Computed values

Ti–N bond scission by HF(aq) in the Ti(OH)₃-NH₂ cluster model of an oxidized Ti nitride surface, with 3 extra explicit water molecules and 1 M etchant, route where the new group first attaches to the metal by ωB97M-V/SMD//B3LYP-D4 (remark: this method missed its lab check; the metal has fewer neighbors than in many solids, so may react far more easily than its film; the metal may hold too few waters; ωB97M-V's barriers on metals are below measured ones) => Gibbs energy barrier at 25 °C (largest rise from the reactants or any minimum reached first) 33.1 kJ/mol, log10 of the Eyring rate per bond in s⁻¹ (25 °C, 1 mol/L of etchant) 7.0
the 180° domain wall on (11-20) in wurtzite ZnSe, the armchair inversion boundary, at +3% biaxial strain across the polar axis by LDA on r2SCAN+rVV10 geometries (remark: not checked against measurements) => wall energy 137.8 mJ/m², barrier for the whole wall to move one step 117.9 mJ/m²
unsupported 5-cation-layer Hf₀.₅Zr₀.₅O₂ (101) slab cleaved from the tetragonal P42/nmc phase, indexing cell: 3.6 × 3.6 × 5.2 Å, cation order: alternating Hf/Zr planes, HCl coverage: 1 per 45 Å² cell on each face by r2SCAN+rVV10 (remark: not checked against measurements) => mean bond length of OH bound to 2 cations (at the surface) 2.25 Å, mean Bader charge of OH bound to 2 cations (at the surface) -0.72 e
(213̄0) 180° domain wall in wurtzite GaN, IDB* wall with one kink per 2.5 unit cells, moving by kink propagation, -2% biaxial strain in the basal plane by DFT (r2SCAN) (remark: not checked against measurements) => wall energy 412 mJ/m², barrier for the whole wall to move one step 244.3 mJ/m², change in polarization across the wall 283.6 μC/cm²
MoSe₂ with 4 layers in the bottom-to-top sequence AbA, CaC, AcA, CbC, site order: bottom to top, uppercase = anion by DFT (LDA) (remark: not checked against measurements) => mean electrostatic potential at layer 2's atoms minus layer 1's (from the bottom) 78.8 mV, mean electrostatic potential at layer 3's atoms minus layer 2's (from the bottom) 0.0 mV, mean electrostatic potential at layer 4's atoms minus layer 3's (from the bottom) -78.8 mV
amorphous SiO2 with 4.1 OH per nm², band of the bend of CH bonded to two C (the 6th highest in wavenumber of 6 such; one mode per cell) at the reacting site after the step O-H* + SiPh(OMe)3 → O-SiPh(OMe)2* + MeOH, 1.5 nm² cell by DFT (PBEsol) (remark: not checked against measurements; one small patch, and a learned potential made the glass; the product may have lower forms) => infrared intensity (per cell, field normal to the surface) 1.2 km/mol
Si0.5Ge0.5(100)-(2×1), with one H on each dimer atom, O atom (in O2; bonded to O, and to Ge of the surface) of reacted O3 (split into O (on Si) and O2 (on Ge and Si)), coverage 0.82 per nm² by r2SCAN ΔSCF on r2SCAN+rVV10 geometries (remark: not checked against measurements; one random arrangement of the alloy; other products may be lower; less sure, as electrons probably drifted into a level that the hole pulls down) => core-level O 1s binding-energy shift (relative to O bonded to O in gaseous O3) -5.09 eV, final-state (screening) part of the O 1s shift (relative to O bonded to O in gaseous O3) -3.27 eV
gas-phase reaction SiCpH3 → SiCpH2 + H by CCSD(T)//PBE0-D3(BJ) => bond dissociation enthalpy at 298 K 384.1 kJ/mol
amorphous In-Ga oxide (In:Ga = 1:1), O atom (bonded to 1 In and 2 Ga; 2.87 Å from the defect) at an O vacancy (charge 0; the missing O was bonded to 1 In and 3 Ga; nearest metals In at 1.5 Å, Ga at 1.6 Å, Ga at 2.7 Å, Ga at 2.7 Å and Ga at 3.1 Å) by HSE06 on r2SCAN geometries (remark: such values missed their lab check; a learned potential made the glass; includes a lasting rearrangement of the glass) => quadrupole coupling C_Q of ¹⁷O 5.13 MHz
a-In–Ga–Zn–O with cation ratio In:Ga:Zn = 3:1:2, Zn atom (bonded to 4 O; 3.76 Å from the defect) at an O vacancy holding one H (charge +1; as H on metal; the missing O was bonded to 3 In; nearest metals In at 2.0 Å, In at 2.3 Å, In at 2.5 Å, Zn at 3.6 Å and In at 3.7 Å) by DFT (r2SCAN) (remark: not checked against measurements; a learned potential made the glass; without the cell's charged background, about 0.2 eV higher per unit of positive charge; with the core hole its sign may differ) => initial-state Zn 1s binding-energy shift (relative to its element's mean in the defect-free film) -0.01 eV, initial-state Zn 1s binding-energy shift (relative to the same atom without the defect) 0.16 eV
gas-phase dissociation tBuCl⁻ (in loosely held pieces) → tBu + Cl⁻, parent molecule: tert-butyl chloride by ωB97M-V//ωB97X-D3(BJ) (remark: not checked against measurements) => dissociation energy at 0 K 0.32 eV
aqueous species Mn(HO₂)₃(H₂O)₃⁻, distorted octahedral, sextet, ligand bound by 2 O and 1 OH, protonated at O ×2 and coordinated O; ligand, in any protonation state: peroxide by ωB97M-V/SMD//B3LYP-D4 with no outer waters => HOMO energy -7.896 eV, LUMO energy (may be a diffuse state) 0.818 eV, continuum solvation energy -344.5 kJ/mol, dipole moment (about the center of mass) 6.98 D
dissociation of SiClOH* into SiOH* and Cl* on Si-terminated hexagonal MoSi₂(101̄1) by harmonic transition-state theory on rev-vdW-DF2 (remark: this method missed its lab check on barriers) => log10 of the forward rate constant in s⁻¹ (200 °C) 9.5, log10 of the forward rate constant in s⁻¹ (300 °C) 10.3, log10 of the forward rate constant in s⁻¹ (400 °C) 10.8, log10 of the backward rate constant in s⁻¹ (300 °C, per site at unit coverages) 7.2
P21/c monoclinic phase of ZrO₂ with Al dopants on 6.25% of cation sites and V co-dopants on 6.25%, fully relaxed, single Zr₂₈Al₂V₂O₆₄ SQS by DFT (r2SCAN) => mean static permittivity (at fixed strain) 21.9, lowest principal static permittivity (at fixed strain) 16.9, middle principal static permittivity (at fixed strain) 23.7, highest principal static permittivity (at fixed strain) 25.1
NiCl2(10-14) with one added NiCl2 unit, reaction Ni(acac)* + Cl* → NiCl(acac)(g) at the added Ni atom (originally bonded to 4 Cl), 1.44 nm² cell by ωB97M-V//r2SCAN+rVV10 (remark: not checked against measurements) => desorption energy of the etch product 1.96 eV
C vacancy near the interface of SiO2 on 4H-SiC(11-20), 6.8 Å into the 4H-SiC from interface 2, at a site bonded to 4 Si, Fermi level at the VBM of 4H-SiC, against graphite by hybrid DFT (HSE06) (remark: one site in one model; not checked against measurements) => formation energy (charge +2) 1.59 eV, formation energy (charge +1) 3.15 eV, formation energy (charge 0) 4.77 eV, formation energy (charge -1) 7.58 eV, formation energy (charge -2) 10.30 eV
Cl at the coincidence interface of Ru(0001) with β-Si3N4(0001), one solute atom per 1.58 nm², matched at 25:3 surface cells, rotated by 30°, Si3N4 strained by 2.6% and 2.6% by DFT (r2SCAN) (remark: not checked against measurements; an idealized interface, with no sites tried inside the Si3N4) => segregation energy from a substitutional site in bulk Ru (negative if bound) (most stable site) -2.94 eV
monoclinic hafnium dioxide, carbon substituting for oxygen (C_O), global-minimum configuration found for each charge state by DFT (r2SCAN) (remark: not checked against measurements) => lowest principal value of the elastic dipole (positive if it expands the crystal) (charge -2, Fermi level at the valence band top) 5.9 eV, middle principal value of the elastic dipole (positive if it expands the crystal) (charge -2, Fermi level at the valence band top) 8.3 eV, highest principal value of the elastic dipole (positive if it expands the crystal) (charge -2, Fermi level at the valence band top) 16.5 eV
antipolar orthorhombic (Pbca) ZrO2 with Y on 6.25% of the cation sites and compensating vacancies on 1.56% of the O sites, with the dopants filling adjacent cation planes in turn, normal to the polar phase's b axis, fully relaxed Zr₃₀Y₂O₆₃ supercell by r2SCAN+rVV10 (remark: not checked against measurements) => energy relative to the polar Pca21 phase -10.9 meV per formula unit
H interstitial near the amorphous SiO₂/amorphous InGaZnO₄ interface, d = 1.9 Å from interface 2 into a-InGaZnO₄, bonding: 1 O (q = +1), 1 Zn (q = -1) by DFT (r2SCAN) (remark: one site in one model; shallow levels aren't counted) => stable charge across the gap of amorphous InGaZnO4 1 e
AlN (wurtzite), B content 8.33% of cation sites, Al₄₄B₄N₄₈ SQS (one configuration), (0001) film strained biaxially by -2%, homogeneous +P to -P or reverse switching through the layered hexagonal structure by DFT (LDA) => spontaneous polarization (half the charge switched along c) 150.1 μC/cm²
aqueous cleavage of the Si-C bond of Si(OH)3-CH2OH (a cluster model of a low-k film, as made or after a plasma) by acid hydrolysis with H3O⁺, microsolvated by 3 additional H2O, c(etchant) = 1 mol/L, dissociative path by r2SCAN-D4/SMD//B3LYP-D4 (remark: this method missed its lab check; no saddle was found, so a constrained structure stands in for it; probably too high, as the hydronium must stay beside the bond) => Gibbs energy of the second transition state relative to the separated reactants (Si-O forms and H transfer, 25 °C) 116.6 kJ/mol
model native oxide of Cu: Cu₂O(100), bridging OH coverage 5.6 per nm², reaction O-[C4H12NSi]* + MoCl5 → O-MoCl4* + [C4H12NSi]Cl at a full inhibitor layer of bis(dimethylamino)dimethylsilane (bound by SiMe2(NMe2)2 + H* → SiC4H12N* + C2H7N; 1.4 per nm²), less one molecule per cell,, surface cell area 1.43 nm², p = 10 Pa by transition-state theory on r2SCAN+rVV10 (remark: not checked against measurements; with estimated vibrations) => log10 of the net rate per site in s⁻¹, ignoring competing reactions (250 °C) -12.3, log10 of the net rate per site in s⁻¹, ignoring competing reactions (400 °C) -6.6, log10 of the net rate per site in s⁻¹, ignoring competing reactions (550 °C) -2.9
substitutional Cl (Si site) at the (011) twin boundary of NiSi in the MnP structure, 1.51 solute atoms/nm² by LAK + Landauer transport (remark: the same calculation in r2SCAN missed its lab check on pure metals' clean boundaries; may not be converged) => specific resistance added to the clean boundary's 0.23 fΩ m², specific resistance 2.11 fΩ m², mean electron reflection probability 54.2 %, Landauer conductance per area 0.2564 ×10¹⁵ S/m²
the Σ9 (111)/(-1-15)[1-10] asymmetric tilt grain boundary in bcc Nb by DFT (PBEsol) (remark: the same calculation in r2SCAN missed its lab check; may depend on the cell's size) => grain boundary energy 1.389 J/m²
O atom elimination from PbOCl₂ upon gas-phase electron capture to leave the PbCl₂⁻ anion by B2GP-PLYP-D3(BJ)//ωB97X-D3(BJ) (remark: not checked against measurements) => thermochemical threshold energy at 0 K -0.90 eV
TiHCl₃ on the Al-terminated (110) surface of Al₃Ti by rev-vdW-DF2 => shortest bond from adsorbate Ti to surface Ti 2.72 Å, shortest bond from adsorbate Ti to surface Al 2.82 Å, shortest bond from adsorbate Cl to surface Al 2.34 Å, shortest bond from adsorbate H to surface Al 1.73 Å, longest Ti-Cl bond length within the adsorbate 2.46 Å, Ti-H bond length within the adsorbate 1.86 Å
trimolybdenum silicide in #223, (100) face, outer planes as cut: Mo2Si/Mo/Mo2Si/Mo at depths of 0.0/1.2/2.4/3.7 Å by r2SCAN+rVV10//rev-vdW-DF2 (remark: not checked against measurements) => work function 4.7 eV
amorphous In-Ga-Zn oxide (In:Ga:Zn = 2:1:1), O atom (bonded to 2 Ga and 1 Zn; to 1 In, 2 Ga and 1 Zn without the defect; 2.69 Å from the defect) at an O vacancy (charge +2; the missing O was bonded to 2 Ga and 1 Zn; nearest metals Zn at 2.0 Å, Ga at 2.2 Å, Ga at 2.3 Å, Ga at 2.5 Å and Ga at 3.3 Å) by LAK on r2SCAN geometries (remark: such values missed their lab check; a learned potential made the glass) => quadrupole coupling C_Q of ¹⁷O -3.42 MHz
fluorinated bixbyite Y₂O₃(111) with 3.1 F/nm², reaction YCl* + 2 F* → Y vacancy + YF2Cl(g) at a top Y atom (originally bonded to 3 O and 3 F), 1.94 nm² supercell by HSE06-D3(BJ)//r2SCAN+rVV10 (remark: not checked against measurements) => desorption energy of the etch product 8.66 eV
reconstructed fluorinated rutile TiO₂(110) surface with terminal and bridging F, after adsorption of 1.7 HF/nm², 1.15 nm² supercell by RPBE//r2SCAN+rVV10 (remark: a rebuilt layer, which a real surface needn't reach; sensitive to the slab's thickness) => shift of the vacuum level from the unmodified surface (against the potential deep in the slab) -0.39 eV
isolated K⁰–Zn⁰ atom pair, lowest-energy state found, zero impact parameter, as a function of c.m. collision energy by scalar-relativistic Hartree-Fock (remark: not checked against measurements) => distance of closest approach (at 1 eV) 2.673 Å, distance of closest approach (at 3 eV) 2.179 Å, distance of closest approach (at 10 eV) 1.655 Å, distance of closest approach (at 30 eV) 1.294 Å, distance of closest approach (at 100 eV) 0.969 Å, distance of closest approach (at 300 eV) 0.718 Å